* lead sulphide (PbS) (Fm-3m, #225), on the lattice of PbSe: GW (G₀W₀@PBE) calculated smallest direct gap 0.960 eV [experimental value: unstrained PbS (rocksalt, Fm-3m): smallest direct gap 0.41 eV (300 K, direct)]
* Zn3S2Se (P3m1), at 6 GPa: GW (G₀W₀@PBE) calculated smallest direct gap 2.732 eV
* AlInAsP (Pmm2, #25), +1% uniaxial strain along [100]: DFT (PBEsol) calculated smallest direct gap 0.815 eV
* indium aluminum arsenide (InAl2As3) (Imm2, #44): DFT-LDA calculated smallest direct gap 0.681 eV